formula, case, method, CBM depth below vacuum [eV]
anduoite (ruthenium diarsenide), "(101) surface plane, top layer As, then Ru, from the bulk band edges", DFT (r2SCAN), 4.41